HSE06 predicts that Sn_Ga with an additional F near the a-SiO₂/a-InGaZnO₄ interface, model 2 (3.9 Å into the amorphous InGaZnO4 from interface 1) (remark: one site in one model; not checked against measurements) has a passivation energy with respect to molecular F₂ for E_F at midgap of amorphous InGaZnO₄ (exothermic < 0) of -1.18 eV and a passivation reaction energy at the midgap Fermi level of amorphous InGaZnO₄, HF consumed and 1/2 H₂ formed (negative if exothermic) of 1.73 eV.

HISS gives V_O + F near the interface of a-Al₂O₃ on a-InGaZnO₄ (2.4 Å into the amorphous InGaZnO4 from interface 1) (remark: one site in one model; a nearby site is lower; a lower state of another sort isn't counted; a lower structure may be missing; not checked against measurements) a passivation energy with respect to molecular F₂ for E_F at midgap of amorphous InGaZnO₄ (exothermic < 0) of -3.77 eV and a passivation reaction energy at the midgap Fermi level of amorphous InGaZnO₄, HF consumed and 1/2 H₂ formed (negative if exothermic) of -0.73 eV.

r2SCAN gives a regular Si-Si bond with added 2 F near the interface of nitrided SiO2 on Si(001) (1.2 Å into the Si from interface 1) (remark: one site in one model; not checked against measurements) a passivation energy relative to F₂ molecules (negative if exothermic) with the Fermi level at Si midgap of -7.92 eV and a passivation reaction energy (negative if exothermic) from 2 HF, releasing H2 (Fermi level at mid-gap of Si) of -2.29 eV.